Calculations on zircon-type O4PSc [I41/amd, no. 141] with r2SCAN yield an incompressibility of 171 GPa.
With r2SCAN, we obtain for Mn3N4Ni [Pm-3m, no. 221] an incompressibility of 223 GPa.
With r2SCAN, we obtain for Ir3RuSc4 [Im-3m, no. 229] an incompressibility of 175 GPa.
With r2SCAN, we obtain for NaHg7 [P-6m2] an incompressibility of 23 GPa.
Calculations on BaSn2Sb2 [R-3m] with r²SCAN+rVV10 yield an incompressibility of 39 GPa.
With r2SCAN, we obtain for LiHf2Ta3P6 [P63/mcm] an incompressibility of 143 GPa.
Calculations on IrSiV6 [Pm-3, no. 200] with r2SCAN yield an incompressibility of 230 GPa.
With r2SCAN, we obtain for CaZrO2 [P63/mmc] an incompressibility of 172 GPa.
Calculations on ordered In0.75Ga0.25Se0.125S0.875 [R3m, no. 160] with r²SCAN+rVV10 yield an incompressibility of 31 GPa.
Calculations on Na2NiO2 [I4/mmm, no. 139] with r²SCAN+U yield an incompressibility of 51 GPa.
Calculations on KO2Sc [R-3m, no. 166] with r2SCAN yield an incompressibility of 109 GPa.
Calculations on GaN4Zr6 [Cmcm, no. 63] with r2SCAN yield an incompressibility of 194 GPa.
With r2SCAN, we obtain for As4Ga2MgSi [I-42m, no. 121] an incompressibility of 69 GPa.
With r2SCAN, we obtain for Al3Re4 [P4/nmm, no. 129] an incompressibility of 252 GPa.
Calculations on Cu2LiPd2 [I4/mmm, no. 139] with r2SCAN yield an incompressibility of 120 GPa.
With r2SCAN, we obtain for GaMnSi [I4/mmm, no. 139] an incompressibility of 153 GPa.